When orthorhombic Rb3Y(BO3)2 (space group Pnnm) is calculated with an optimally tuned hybrid with spin-orbit coupling, the computed band gap E_g is 6.33 eV.
We ran HSE06 on trigonal ordered CdTe0.5S0.5 (space group P3m1) and found that its computed band gap E_g is 0.89 eV.
We ran HSEsol on triclinic Bi8Al16Se31S (space group P1) and found that its computed band gap E_g is 2.98 eV.
When orthorhombic SrNi2P4 (space group Fddd) is calculated with r²SCAN, the computed band gap E_g is 0.00 eV.